DFT results

amorphous SiO2 with 4.1 OH per nm², etch step (*O)2Si(OH)2 + HCOOH(g) → (*O)Si(OCHO)(OH)2 + *OH (HCOOH breaking the Si-O back bond; once the site has reacted with 1 H2O), at the Si that starts bonded to O at 1.61, O at 1.63, O at 1.63 and O at 1.63 Å, whose 1.63 Å bond breaks, 1.45 nm² cell by transition-state theory on RPBE//r2SCAN+rVV10 (remark: r2SCAN+rVV10 missed its lab check on barriers; one patch of a glass that a learned potential made; one site of one small amorphous model; the surface is metastable, as it has a lower form) → log10 of the elementary-step rate per free surface site in s⁻¹ from the gas at p = 1 Torr and T = 250 °C -13.0, log10 of the elementary-step rate per free surface site in s⁻¹ from the gas at p = 1 Torr and T = 600 °C -7.4, log10 of the forward rate constant (s⁻¹) at 25 °C, starting from the adsorbed reactant -14.1, log10 of the forward rate constant (s⁻¹) at 250 °C, starting from the adsorbed reactant -2.8
bare α-MoO3(010), etch step ClF3(g) → ClF2 (on 1 O) + F (on 1 Mo) (ClF3 breaking its Cl-F bond), 1.29 nm² cell by transition-state theory on ωB97M-V//r2SCAN+rVV10 (remark: not checked against measurements; the slab may be too thin) → log10 of the gas-surface reaction rate per open site in s⁻¹ at 1 Torr and 25 °C, gas phase as the initial state -8.7, log10 of the gas-surface reaction rate per open site in s⁻¹ at 1 Torr and 250 °C, gas phase as the initial state -4.8, log10 of the gas-surface reaction rate per open site in s⁻¹ at 1 Torr and 600 °C, gas phase as the initial state -2.6, base-10 logarithm of the forward rate constant in s⁻¹ at 25 °C, with the adsorbed state as the initial state -2.4, base-10 logarithm of the forward rate constant in s⁻¹ at 250 °C, with the adsorbed state as the initial state 3.4, base-10 logarithm of the forward rate constant in s⁻¹ at 600 °C, with the adsorbed state as the initial state 6.6
bare monoclinic HfO2(-111), ligand transfer O* + SO2Cl2 → O-SO2Cl* + Cl*, which hands Cl to a top Hf atom (originally bonded to 6 O), 1.31 nm² cell by transition-state theory on RPBE//r2SCAN+rVV10 (remark: not checked against measurements; the barrier may be largely the molecule's release from another site; the ligand ends on another atom; this method's largest rise lies between other states) → log10 of the gas-surface reaction rate per open site in s⁻¹ at 1 Torr and 150 °C, gas phase as the initial state -9.5, log10 of the gas-surface reaction rate per open site in s⁻¹ at 1 Torr and 250 °C, gas phase as the initial state -7.6, log10 of the gas-surface reaction rate per open site in s⁻¹ at 1 Torr and 350 °C, gas phase as the initial state -6.3
bare Si(001)-2×1 surface, reaction Si2H6(g) → Si2H5* + H* (dissociative adsorption; Si2H5 goes to the Si atom and H to the As atom) at the two atoms of one dimer (bare Si and bare As), 2.36 nm² cell by transition-state theory on r2SCAN+rVV10 (remark: this method missed its lab check on barriers; a lower path may exist) → common logarithm of the barrier-crossing frequency per free site, in s⁻¹, from the gas at 1 Torr and 400 °C -1.5, common logarithm of the barrier-crossing frequency per free site, in s⁻¹, from the gas at 1 Torr and 600 °C -0.7, common logarithm of the barrier-crossing frequency per free site, in s⁻¹, from the gas at 1 Torr and 800 °C -0.1, common logarithm of the barrier-crossing frequency per free site, in s⁻¹, from the gas at 1 Torr and 1000 °C 0.4, base-10 logarithm of the rate constant (s⁻¹) at 400 °C, with the adsorbed state as the initial state 4.6, base-10 logarithm of the rate constant (s⁻¹) at 600 °C, with the adsorbed state as the initial state 6.4
Ge(111), with one Cl on each top Ge atom, etch step (*Ge)3GeCl + H(g) → (*Ge)2GeHCl + *Ge• (H• breaking the Ge-Ge back bond), 1.25 nm² cell by transition-state theory on r2SCAN+rVV10 (remark: this method missed its lab check on barriers; semilocal DFT tends to lower or remove radicals' barriers; the saddle may be that of another motion) → log10 of the gas-surface reaction rate per open site in s⁻¹ at 1 Torr and 25 °C, gas phase as the initial state 3.4, log10 of the gas-surface reaction rate per open site in s⁻¹ at 1 Torr and 250 °C, gas phase as the initial state 4.2, log10 of the gas-surface reaction rate per open site in s⁻¹ at 1 Torr and 600 °C, gas phase as the initial state 4.6
H-covered GaP(001)-2×2, reaction In(CH3)3(g) + H* → In(CH3)2* + CH4(g) (exchange with a surface group; the molecule's C atom bonds to the surface group's H atom, and the rest of the molecule stays on the surface) at a surface P atom, one H on each dimer, 1.18 nm² cell by transition-state theory on rev-vdW-DF2//r2SCAN+rVV10 (remark: not checked against measurements) → common logarithm of the barrier-crossing frequency per free site, in s⁻¹, from the gas at 1 Torr and 400 °C 0.2, common logarithm of the barrier-crossing frequency per free site, in s⁻¹, from the gas at 1 Torr and 550 °C 0.2, common logarithm of the barrier-crossing frequency per free site, in s⁻¹, from the gas at 1 Torr and 700 °C 0.2, base-10 logarithm of the rate constant (s⁻¹) at 400 °C, with the adsorbed state as the initial state 7.0, base-10 logarithm of the rate constant (s⁻¹) at 550 °C, with the adsorbed state as the initial state 8.0, base-10 logarithm of the rate constant (s⁻¹) at 700 °C, with the adsorbed state as the initial state 8.7
clean Si0.75Ge0.25(001)-(2×1) surface of a layer commensurate with the silicon lattice (−1.0% in-plane strain), reaction PH3(g) → PH2* + H* (dissociative adsorption) at the two atoms of one dimer (bare Si and bare Si), 2.36 nm² cell by transition-state theory on RPBE//r2SCAN+rVV10 (remark: r2SCAN+rVV10 missed its lab check on barriers; one random arrangement of the alloy) → common logarithm of the barrier-crossing frequency per free site, in s⁻¹, from the gas at 1 Torr and 400 °C 1.6, common logarithm of the barrier-crossing frequency per free site, in s⁻¹, from the gas at 1 Torr and 600 °C 1.8, common logarithm of the barrier-crossing frequency per free site, in s⁻¹, from the gas at 1 Torr and 800 °C 1.9, common logarithm of the barrier-crossing frequency per free site, in s⁻¹, from the gas at 1 Torr and 1000 °C 2.1, base-10 logarithm of the rate constant (s⁻¹) at 400 °C, with the adsorbed state as the initial state 7.1, base-10 logarithm of the rate constant (s⁻¹) at 600 °C, with the adsorbed state as the initial state 8.4
six-coordinate site of α-AlF3(01-12), ligand transfer F* + TiCl4 → Cl* + TiFCl3, which hands Cl to a top Al atom (originally bonded to 6 F), 1.92 nm² cell by transition-state theory on r2SCAN+rVV10 (remark: this method missed its lab check on barriers; a higher saddle may lie on the way; a lower path may exist; the products lie above the transition state) → log10 of the gas-surface reaction rate per open site in s⁻¹ at 1 Torr and 350 °C, gas phase as the initial state 1.5, base-10 logarithm of the forward rate constant in s⁻¹ at 150 °C, with the adsorbed state as the initial state -3.6, base-10 logarithm of the forward rate constant in s⁻¹ at 250 °C, with the adsorbed state as the initial state -0.3, base-10 logarithm of the forward rate constant in s⁻¹ at 350 °C, with the adsorbed state as the initial state 2.0